{"formula": "YMg4Au", "sg": "P-62m", "xc": "r²SCAN", "volume [Å³/atom]": 22.4}
{"formula": "Mn2SnF8", "sg": "C2/m", "xc": "r²SCAN+U", "volume [Å³/atom]": 12.7}
{"formula": "BaPd2Ge", "sg": "Pmmn", "xc": "r²SCAN", "volume [Å³/atom]": 23.6}
{"formula": "Ba2AuGaP", "sg": "P21/m", "xc": "r²SCAN+rVV10", "volume [Å³/atom]": 29.9}
{"formula": "RbTi2SbO6", "sg": "C2/c", "xc": "r²SCAN", "volume [Å³/atom]": 17.3}
{"formula": "Y3RuAl3Sn2", "sg": "P-62m", "xc": "r²SCAN", "volume [Å³/atom]": 22.0}
{"formula": "La3RuGa2", "sg": "Pnma", "xc": "r²SCAN", "volume [Å³/atom]": 26.9}
{"formula": "CaAu5Ga2", "sg": "Immm", "xc": "r²SCAN", "volume [Å³/atom]": 19.7}
{"formula": "Ti2PdSn", "sg": "P4/mmm", "xc": "r²SCAN", "volume [Å³/atom]": 17.3}
{"formula": "TlCu2MnS4", "sg": "I-42m", "xc": "r²SCAN", "volume [Å³/atom]": 20.5}
{"formula": "UIrGe", "sg": "Pnma", "xc": "r²SCAN", "volume [Å³/atom]": 19.0}
{"formula": "MnFeRh4Al2", "sg": "P4/mmm", "xc": "r²SCAN", "volume [Å³/atom]": 13.4}